* LaCo₂Cu₃ [P6/mmm, No. 191]: PBE net magnetization 0.32 Bohr magnetons per atom
* Cs₅AgTe₂Se [Cccm, No. 66]: HSE06 calculated bandgap 2.29 eV